At the the bands' velocities (r2SCAN, with PBEsol's spin-orbit correction) level, SnZr$_8$ [I4/mmm] shows a r2SCAN plasma frequency of 3.08 eV.

According to the bands' velocities (r2SCAN, with PBEsol's spin-orbit correction), Sn$_2$Zr [Fddd] has a r2SCAN plasma frequency of 4.62 eV.